Calculated properties

intermetallic Y8Ni4AlGa3 (I4/mmm) by BEEF-vdW (remark: doubtful: it includes the strain energy of another functional's geometry) -> ΔEf -0.48 eV atom⁻¹
intermetallic Mn5FeCo4 (P4/mmm) by PET-OMat-S (machine-learned potential) -> ΔEf -0.03 eV atom⁻¹
intermetallic Mg2PdSn2 (I41/amd) by HSE06 hybrid DFT (remark: doubtful: it includes the strain energy of another functional's geometry) -> ΔEf -0.46 eV atom⁻¹
Cr2CoB2 (P4/mbm) by SevenNet-l3i5 (machine-learned potential) -> ΔEf -0.43 eV atom⁻¹
intermetallic HfZr5Fe8In2 (C2/m) by HSE06 hybrid DFT -> ΔEf 0.29 eV atom⁻¹
magnesium actinium oxide MgAc2O4 (I4/mmm) by GGA-PBEsol -> ΔEf -3.19 eV atom⁻¹
barium strontium silver oxide BaSr2Ag3O6 (C2/m) by SevenNet-l3i5 (machine-learned potential) -> ΔEf -1.45 eV atom⁻¹
Na2MoCl6 (P-31m) by GGA-PBEsol -> ΔEf -1.30 eV atom⁻¹; vs measured: Na2MoCl6 (phase not stated): formation enthalpy -1.585 eV/atom (single crystal, 298 K)
La2Ti2SiO9 (C2/m) by r2SCAN meta-GGA (remark: doubtful: it includes the strain energy of another functional's geometry) -> ΔEf -3.49 eV atom⁻¹
cadmium(II) telluride (Pbca) by r2SCAN+rVV10 -> ΔEf -0.46 eV atom⁻¹; vs measured: CdTe (F-43m): formation enthalpy -102.6 kJ/mol (298 K)
intermetallic Y4Co2NiGa (Pmm2) by r2SCAN meta-GGA -> ΔEf -0.28 eV atom⁻¹
HfZrS2Te2 (C2/m) by optB88-vdW (remark: doubtful: it includes the strain energy of another functional's geometry) -> ΔEf -1.36 eV atom⁻¹